[HSE06] La2Au4Ag3, (001) film, about 7 Å thick (on the ordered crystal's own axes), with Cu for the outermost Au: vacuum work function = 3.33 eV